Calculated properties

compound, symmetry, theory, remark, result, expt.
monoclinic ordered In0.4Ga0.4Al0.2P0.8As0.2, No. 8, PET-OMat-S+D3(BJ) (machine-learned potential), -, "G_VRH 38.56 GPa; Young's modulus (Voigt–Reuss–Hill average) 98.17 GPa; highest zone-center phonon frequency of the computed cell 431.9 cm⁻¹; enthalpy of mixing ΔH_mix from the Cm end members Ga4AlP4As and In4AlP4As 11.29 meV/atom; νH 0.273; hardness (Vickers, empirical estimate) 5.823 GPa", -
ZrTiGe2Si2, C2, PET-OMAD-S (machine-learned potential), -, G_VRH 83.35 GPa; Young's modulus (Voigt–Reuss–Hill average) 203.2 GPa, -
In3Al3Sb4As2, Cm, MACE-MPA-0+D3(BJ) (machine-learned potential), -, "G_VRH 21.38 GPa; Young's modulus (Voigt–Reuss–Hill average) 56.64 GPa; highest zone-center phonon frequency of the computed cell 321.3 cm⁻¹; νH 0.324; hardness (Vickers, empirical estimate) 3.229 GPa; longitudinal sound speed in the polycrystalline material 4.055 km s⁻¹", -
orthorhombic Al1 Bi1 Ni1 Pd1, No. 31, PET-OMat-S (machine-learned potential), -, G_VRH 29.11 GPa; Young's modulus (Voigt–Reuss–Hill average) 79.81 GPa; νH 0.371; longitudinal sound speed in the polycrystalline material 3.857 km s⁻¹; transverse sound velocity vt of the polycrystalline aggregate 1.747 km s⁻¹; elastic Debye temperature θD 226.0 K, -
monoclinic ordered Hf0.5Zr0.5Br2Cl2, No. 3, MACE-MPA-0+D3(BJ) (machine-learned potential), -, G_VRH 7.43 GPa; Young's modulus (Voigt–Reuss–Hill average) 18.63 GPa; highest zone-center phonon frequency of the computed cell 366.3 cm⁻¹; enthalpy of mixing ΔH_mix from the P2 end members HfZrCl8 and HfZrBr8 -4.444 meV/atom; νH 0.254, -
HfNbCN, P3m1, SevenNet-l3i5 (machine-learned potential), -, G_VRH 133.8 GPa; Young's modulus (Voigt–Reuss–Hill average) 348.6 GPa; single-crystal elastic constant C11 470.8 GPa; single-crystal elastic constant C12 206.2 GPa; single-crystal elastic constant C13 195.8 GPa; single-crystal elastic constant C33 521.7 GPa, -
orthorhombic Hf1 N3 Ti1 V1, No. 44, PET-OMat-S (machine-learned potential), -, G_VRH 127.2 GPa; Young's modulus (Voigt–Reuss–Hill average) 326.4 GPa; νH 0.283; longitudinal sound speed in the polycrystalline material 6.968 km s⁻¹; transverse sound velocity vt of the polycrystalline aggregate 3.833 km s⁻¹; elastic Debye temperature θD 586.4 K, -
monoclinic Hf1 N2 O1 Ti1, No. 9, SevenNet-l3i5 (machine-learned potential), -, G_VRH 83.80 GPa; Young's modulus (Voigt–Reuss–Hill average) 221.5 GPa; highest zone-center phonon frequency of the computed cell 732.6 cm⁻¹; νH 0.322; longitudinal sound speed in the polycrystalline material 6.430 km s⁻¹; transverse sound velocity vt of the polycrystalline aggregate 3.298 km s⁻¹, -
monoclinic Ni1 O6 Ti1 Y2, No. 14, SevenNet-0 (machine-learned potential), -, G_VRH 67.54 GPa; Young's modulus (Voigt–Reuss–Hill average) 176.7 GPa; highest zone-center phonon frequency of the computed cell 639.2 cm⁻¹; enthalpy of mixing ΔH_mix from the Pnma end members YTiO3 and YNiO3 -263.6 meV/atom; νH 0.308; longitudinal sound speed in the polycrystalline material 6.652 km s⁻¹, -
Ca3CO, Pm-3m, PBE, -, G_VRH 50.88 GPa; Young's modulus (Voigt–Reuss–Hill average) 120.7 GPa; single-crystal elastic constant C11 158.7 GPa; single-crystal elastic constant C12 16.59 GPa; single-crystal elastic constant C44 40.59 GPa; νH 0.186, -
monoclinic In6 S1 Se3 Te2, No. 8, PET-OMAD-S+D3(BJ) (machine-learned potential), -, G_VRH 14.94 GPa; Young's modulus (Voigt–Reuss–Hill average) 38.24 GPa; νH 0.280, -
Sn3SiGe2N8, Pm, MACE-MPA-0+D3(BJ) (machine-learned potential), -, "G_VRH 42.06 GPa; Young's modulus (Voigt–Reuss–Hill average) 115.7 GPa; highest zone-center phonon frequency of the computed cell 828.9 cm⁻¹; enthalpy of mixing ΔH_mix from the P21/m end members Si2GeN4 and Sn2GeN4 44.50 meV/atom; νH 0.376; hardness (Vickers, empirical estimate) 6.351 GPa", -
monoclinic ordered In0.2Ga0.4Al0.4P0.4As0.6, No. 6, PET-OMAD-S (machine-learned potential), -, G_VRH 35.77 GPa; Young's modulus (Voigt–Reuss–Hill average) 91.31 GPa; highest zone-center phonon frequency of the computed cell 431.0 cm⁻¹; enthalpy of mixing ΔH_mix from the Cm end members Ga3Al2P2As3 and In3Al2P2As3 1.820 meV/atom, -
Sn4S7O, P1, MACE-MPA-0+D3(BJ) (machine-learned potential), -, G_VRH 18.58 GPa; Young's modulus (Voigt–Reuss–Hill average) 51.34 GPa; highest zone-center phonon frequency of the computed cell 493.1 cm⁻¹; enthalpy of mixing ΔH_mix from the Pbcn end members SnO2 and SnS2 54.09 meV/atom; νH 0.382; longitudinal sound speed in the polycrystalline material 4.490 km s⁻¹, -
trigonal Ge2 Se2 Sn1 Te1, No. 156, MACE-MPA-0 (machine-learned potential), -, G_VRH 13.30 GPa; Young's modulus (Voigt–Reuss–Hill average) 34.57 GPa; single-crystal elastic constant C11 68.60 GPa; single-crystal elastic constant C12 21.96 GPa; single-crystal elastic constant C13 21.93 GPa; single-crystal elastic constant C33 25.09 GPa, -
orthorhombic Ca4 Cd1 O5, No. 71, MACE-MPA-0 (machine-learned potential), -, G_VRH 66.21 GPa; Young's modulus (Voigt–Reuss–Hill average) 164.5 GPa; highest zone-center phonon frequency of the computed cell 481.5 cm⁻¹; νH 0.242; longitudinal sound speed in the polycrystalline material 6.813 km s⁻¹; transverse sound velocity vt of the polycrystalline aggregate 3.975 km s⁻¹, -
Hf3ZrN4, Pm-3m, PET-OMat-S (machine-learned potential), -, G_VRH 133.8 GPa; Young's modulus (Voigt–Reuss–Hill average) 340.9 GPa; highest zone-center phonon frequency of the computed cell 497.1 cm⁻¹; enthalpy of mixing ΔH_mix from the Fm-3m end members HfN and ZrN 1.205 meV/atom; νH 0.274; longitudinal sound speed in the polycrystalline material 5.976 km s⁻¹, -
monoclinic Cd4 Hg1 Mg1 S3 Se3, No. 8, SevenNet-0 (machine-learned potential), -, G_VRH 14.41 GPa; Young's modulus (Voigt–Reuss–Hill average) 39.19 GPa; highest zone-center phonon frequency of the computed cell 288.2 cm⁻¹; enthalpy of mixing ΔH_mix from the Cm end members MgCd4HgSe6 and MgCd4HgS6 7.724 meV/atom; νH 0.360; longitudinal sound speed in the polycrystalline material 3.620 km s⁻¹, -
monoclinic Ge1 Ni1 Ru1 Si1, No. 4, PBEsol, doubtful, G_VRH 88.64 GPa; Young's modulus (Voigt–Reuss–Hill average) 232.1 GPa; νH 0.309; longitudinal sound speed in the polycrystalline material 6.123 km s⁻¹; transverse sound velocity vt of the polycrystalline aggregate 3.217 km s⁻¹; elastic Debye temperature θD 460.0 K, -
orthorhombic Al1 Ga1 In1 P3, No. 44, SevenNet-l3i5 (machine-learned potential), -, "G_VRH 37.46 GPa; Young's modulus (Voigt–Reuss–Hill average) 94.71 GPa; νH 0.264; hardness (Vickers, empirical estimate) 5.656 GPa; longitudinal sound speed in the polycrystalline material 5.606 km s⁻¹; transverse sound velocity vt of the polycrystalline aggregate 3.173 km s⁻¹", -
cubic Al1 Ir1 Nb6, No. 200, PET-OMat-S (machine-learned potential), -, G_VRH 78.04 GPa; Young's modulus (Voigt–Reuss–Hill average) 204.1 GPa; highest zone-center phonon frequency of the computed cell 287.2 cm⁻¹; enthalpy of mixing ΔH_mix from the Pm-3n end members Nb3Ir and Nb3Al -14.14 meV/atom; νH 0.308; longitudinal sound speed in the polycrystalline material 5.521 km s⁻¹, -
tetragonal Co1 Fe2 Ni1, No. 139, SevenNet-l3i5 (machine-learned potential), -, G_VRH 73.12 GPa; Young's modulus (Voigt–Reuss–Hill average) 194.3 GPa; single-crystal elastic constant C11 327.0 GPa; single-crystal elastic constant C12 188.2 GPa; single-crystal elastic constant C13 182.8 GPa; single-crystal elastic constant C33 167.7 GPa, -
hexagonal Al1 C2 V1, No. 186, PET-OMat-S (machine-learned potential), -, G_VRH 60.90 GPa; Young's modulus (Voigt–Reuss–Hill average) 161.7 GPa; single-crystal elastic constant C11 274.0 GPa; single-crystal elastic constant C12 159.8 GPa; single-crystal elastic constant C13 108.7 GPa; single-crystal elastic constant C33 173.5 GPa, -
ZrTa4C5, Immm, MACE-MPA-0 (machine-learned potential), -, G_VRH 217.8 GPa; Young's modulus (Voigt–Reuss–Hill average) 543.7 GPa, "ZrTa4C5 (Fm-3m): shear modulus = 178 GPa (298 K, about 91% dense), Young's modulus = 406.4 GPa (298 K, about 91% dense)"
TaNbC, Cm, PET-OMAD-S (machine-learned potential), -, G_VRH 121.5 GPa; Young's modulus (Voigt–Reuss–Hill average) 312.9 GPa; νH 0.288, -
cubic ordered Zn0.25Hg0.75Te, No. 215, Stillinger-Weber (force field), -, G_VRH 15.82 GPa; Young's modulus (Voigt–Reuss–Hill average) 42.48 GPa; enthalpy of mixing ΔH_mix from the F-43m end members HgTe and ZnTe 5.439 meV/atom; νH 0.342; longitudinal sound speed in the polycrystalline material 2.953 km s⁻¹; transverse sound velocity vt of the polycrystalline aggregate 1.446 km s⁻¹, -
monoclinic Ge1 Si5, No. 12, MACE-MPA-0 (machine-learned potential), -, "G_VRH 47.30 GPa; Young's modulus (Voigt–Reuss–Hill average) 119.3 GPa; νH 0.261; hardness (Vickers, empirical estimate) 7.143 GPa; longitudinal sound speed in the polycrystalline material 7.202 km s⁻¹; transverse sound velocity vt of the polycrystalline aggregate 4.093 km s⁻¹", -
orthorhombic ordered AlAs0.75Sb0.25, No. 25, PET-MAD-S 1.6 (machine-learned potential), -, "G_VRH 36.40 GPa; Young's modulus (Voigt–Reuss–Hill average) 91.35 GPa; νH 0.255; hardness (Vickers, empirical estimate) 5.496 GPa; longitudinal sound speed in the polycrystalline material 5.357 km s⁻¹; transverse sound velocity vt of the polycrystalline aggregate 3.073 km s⁻¹", -
monoclinic Al3 As1 Bi3 In3 P2, No. 8, r2SCAN+rVV10, -, G_VRH 26.86 GPa; Young's modulus (Voigt–Reuss–Hill average) 69.25 GPa; highest zone-center phonon frequency of the computed cell 408.1 cm⁻¹; enthalpy of mixing ΔH_mix from the R3m end members InAlAsBi and InAlPBi -0.277 meV/atom; νH 0.289; longitudinal sound speed in the polycrystalline material 3.985 km s⁻¹, -
cubic ordered Zn0.5Cd0.5In2O4, No. 216, PBEsol, -, G_VRH 47.92 GPa; Young's modulus (Voigt–Reuss–Hill average) 129.2 GPa; highest zone-center phonon frequency of the computed cell 616.4 cm⁻¹; enthalpy of mixing ΔH_mix from the Fd-3m end members ZnIn2O4 and CdIn2O4 10.82 meV/atom; νH 0.348; longitudinal sound speed in the polycrystalline material 5.534 km s⁻¹, -
trigonal Al2 C4 Nb3 Ti3, No. 164, SevenNet-l3i5 (machine-learned potential), -, G_VRH 87.43 GPa; Young's modulus (Voigt–Reuss–Hill average) 225.2 GPa; single-crystal elastic constant C11 309.2 GPa; single-crystal elastic constant C12 118.1 GPa; single-crystal elastic constant C13 113.4 GPa; single-crystal elastic constant C33 285.1 GPa, -
cubic ordered Zn0.75Cd0.25O, No. 215, MACE-MPA-0 (machine-learned potential), -, G_VRH 32.87 GPa; Young's modulus (Voigt–Reuss–Hill average) 90.10 GPa; highest zone-center phonon frequency of the computed cell 488.6 cm⁻¹; enthalpy of mixing ΔH_mix from the F-43m end members CdO and ZnO 18.34 meV/atom; νH 0.370; longitudinal sound speed in the polycrystalline material 5.270 km s⁻¹, -